Simulation summary

Crystal; Symmetry; System; Method; Remark; Result
luzonite AlAs₄Ga₃; -; erbium on the aluminum site (Er(Al)), an ordered alloy, with the pure elements as reservoirs; HSE06; "the guest's 4f shell is frozen; not checked against measurements"; "formation energy with Fermi level in mid gap 0.04 eV; most stable charge with Fermi level in mid gap 0.00 e; formation energy with Fermi level at valence band top (charge 0) 0.04 eV"
wurtzite CdS; P6₃mc, no. 186; gold at an interstitial site (Auᵢ), with the pure elements as reservoirs; rev-vdW-DF2 with HSE06 band edges; "a lower state may be missing; not checked against measurements"; "formation energy with Fermi level in mid gap 1.26 eV; most stable charge with Fermi level in mid gap 1 e"
lead zirconium titanium oxide (Pb₂ZrTiO₆); R3m, no. 160; silver on the lead site (Ag(Pb)), on the 3a site with 9 O neighbours at a mean 2.77 Å, with the pure elements as reservoirs; rev-vdW-DF2 with HSE06 band edges; not checked against measurements; "formation energy with Fermi level in mid gap 1.98 eV; most stable charge with Fermi level in mid gap -1 e"
InAl7N8; Cm; interstitial K, an ordered alloy, with the pure elements as reservoirs; HSE06; "a lower state may be missing; not checked against measurements"; "formation energy with Fermi level in mid gap 7.53 eV; most stable charge with Fermi level in mid gap 1 e; formation energy with Fermi level at valence band top (charge +1) 5.26 eV"
wurtzite CdSe; -; potassium on the cadmium site (K(Cd)), with the pure elements as reservoirs; r2SCAN+rVV10 with HSE06 band edges; "not converged with the cell's size; not checked against measurements"; "formation energy with Fermi level in mid gap 0.58 eV; most stable charge with Fermi level in mid gap -1 e"
Al2SbAs; P-4m2; Mg on Al's site, an ordered alloy, with the pure elements as reservoirs; rev-vdW-DF2 with HSE06 band edges; not checked against measurements; "formation energy with Fermi level in mid gap 0.30 eV; most stable charge with Fermi level in mid gap -1 e"
magnesium cadmium telluride (Mg₃CdTe₄); P4̄3m, no. 215; calcium on the magnesium site (Ca(Mg)), an ordered alloy, with the pure elements as reservoirs; rev-vdW-DF2 with HSE06 band edges; not checked against measurements; "formation energy with Fermi level in mid gap -0.74 eV; most stable charge with Fermi level in mid gap 0.00 e"
InAl3As4; P-43m; Ru on Al's site, an ordered alloy, with the pure elements as reservoirs; r2SCAN with HSE06 band edges; not checked against measurements; "formation energy with Fermi level in mid gap 2.86 eV; most stable charge with Fermi level in mid gap 0.00 e"
rhombohedral BaTiO3; R3m; Ca on Ba's site, with the pure elements as reservoirs; HSE06; not checked against measurements; "formation energy with Fermi level in mid gap 0.28 eV; most stable charge with Fermi level in mid gap 0.00 e; formation energy with Fermi level at valence band top (charge +2) -1.37 eV; formation energy with Fermi level at valence band top (charge 0) 0.28 eV"
gallium aluminum arsenide (Ga₇AlAs₈); F4̄3m, no. 216; calcium on the aluminum site (Ca(Al)), an ordered alloy, with the pure elements as reservoirs; rev-vdW-DF2 with HSE06 band edges; not checked against measurements; "formation energy with Fermi level in mid gap 0.85 eV; most stable charge with Fermi level in mid gap -1 e"
Al₈As₇Sb; F4̄3m, no. 216; gadolinium on the aluminum site (Gd(Al)), an ordered alloy, on the 16e site with 4 As neighbours at a mean 2.48 Å, with the pure elements as reservoirs; HSE06; "the guest's 4f shell is frozen; not checked against measurements"; "formation energy with Fermi level in mid gap -0.42 eV; most stable charge with Fermi level in mid gap 0.00 e; formation energy with Fermi level at valence band top (charge 0) -0.42 eV"
indium aluminum phosphide (InAl₃P₄); P4̄3m, no. 215; boron on the aluminum site (B(Al)), an ordered alloy, with the pure elements as reservoirs; rev-vdW-DF2 with HSE06 band edges; not checked against measurements; "formation energy with Fermi level in mid gap 1.86 eV; most stable charge with Fermi level in mid gap 0.00 e"
zinc-blende GaP; F-43m; Re on Ga's site, with the pure elements as reservoirs; r2SCAN with HSE06 band edges; not checked against measurements; "formation energy with Fermi level in mid gap 2.37 eV; most stable charge with Fermi level in mid gap 0.00 e"
magnesium zinc selenide (MgZn₃Se₄); P4̄3m, no. 215; niobium on the zinc site (Nb(Zn)), an ordered alloy, with the pure elements as reservoirs; rev-vdW-DF2 with HSE06 band edges; not checked against measurements; "formation energy with Fermi level in mid gap 1.93 eV; most stable charge with Fermi level in mid gap 1 e"
gallium aluminum nitride (GaAl₇N₈); Cm, no. 8; potassium on the gallium site (K(Ga)), an ordered alloy, with the pure elements as reservoirs; HSE06; not checked against measurements; "formation energy with Fermi level in mid gap 6.73 eV; most stable charge with Fermi level in mid gap -2 e; formation energy with Fermi level at valence band top (charge +2) 6.45 eV; formation energy with Fermi level at valence band top (charge +1) 6.95 eV; formation energy with Fermi level at valence band top (charge 0) 8.12 eV; formation energy with Fermi level at valence band top (charge -1) 9.77 eV"
zinc-blende SZn; F4̄3m, no. 216; bromine on the sulfur site (Br(S)), with the pure elements as reservoirs; HSE06; not checked against measurements; "formation energy with Fermi level in mid gap 0.62 eV; most stable charge with Fermi level in mid gap 1 e; formation energy with Fermi level at valence band top (charge +1) -1.07 eV"
Bi₃SbTe₆; R3̄m, no. 166; nitrogen at an interstitial site (Nᵢ), an ordered alloy, with the pure elements as reservoirs; rev-vdW-DF2 with HSE06 band edges; "a lower state may be missing; not checked against measurements"; "formation energy with Fermi level in mid gap 2.27 eV; most stable charge with Fermi level in mid gap -1 e"
antimonselite (Sb₂Se₃); -; silicon on the selenium site (Si(Se)), on the 4c site with 3 Sb neighbours at a mean 2.87 Å, with the pure elements as reservoirs; rev-vdW-DF2 with HSE06 band edges; not checked against measurements; "formation energy with Fermi level in mid gap 1.78 eV; most stable charge with Fermi level in mid gap 2 e"
gallium aluminum phosphide (Ga₃AlP₄); P4̄3m, no. 215; boron on the aluminum site (B(Al)), an ordered alloy, with the pure elements as reservoirs; rev-vdW-DF2 with HSE06 band edges; not checked against measurements; "formation energy with Fermi level in mid gap 1.45 eV; most stable charge with Fermi level in mid gap 0.00 e"
YAG (Al₅O₁₂Y₃); Ia3̄d, no. 230; lithium on the yttrium site (Li(Y)), with the pure elements as reservoirs; HSE06; "a hybrid suits this metal reservoir poorly; not checked against measurements"; "formation energy with Fermi level in mid gap 6.51 eV; most stable charge with Fermi level in mid gap -2 e; formation energy with Fermi level at valence band top (charge +4) 8.36 eV; formation energy with Fermi level at valence band top (charge +1) 9.42 eV; formation energy with Fermi level at valence band top (charge 0) 10.02 eV; formation energy with Fermi level at valence band top (charge -1) 11.24 eV"
CN₄Si₂; Aea2, no. 41; tantalum on the silicon site (Ta(Si)), with the pure elements as reservoirs; r2SCAN with HSE06 band edges; not checked against measurements; "formation energy with Fermi level in mid gap 1.96 eV; most stable charge with Fermi level in mid gap 1 e"
Al₇BN₈; Cm, no. 8; cerium on the boron site (Ce(B)), an ordered alloy, with the pure elements as reservoirs; rev-vdW-DF2 with HSE06 band edges; "not converged with the cell's size; not checked against measurements"; "formation energy with Fermi level in mid gap -0.15 eV; most stable charge with Fermi level in mid gap 1 e"
magnesium zinc selenide (MgZn₇Se₈); F4̄3m, no. 216; beryllium on the zinc site (Be(Zn)), an ordered alloy, on the 24g site with 4 Se neighbours at a mean 2.46 Å, with the pure elements as reservoirs; HSE06; not checked against measurements; "formation energy with Fermi level in mid gap 0.06 eV; most stable charge with Fermi level in mid gap 0.00 e; formation energy with Fermi level at valence band top (charge 0) 0.06 eV"
CdI2-type HfS₂; -; manganese at an interstitial site (Mnᵢ), with the pure elements as reservoirs; r2SCAN+rVV10 with HSE06 band edges; "a lower state may be missing; not checked against measurements"; "formation energy with Fermi level in mid gap -1.71 eV; most stable charge with Fermi level in mid gap 2 e"